Calculated properties

Crystal  Symmetry  Method  Remark  Hole conductivity effective mass (directional harmonic mean) [m₀]
CdCa3O4  Pmmm  LDA (VWN)  doubtful  1.064
RbLaTl2I6  R3  SCAN  -  1.153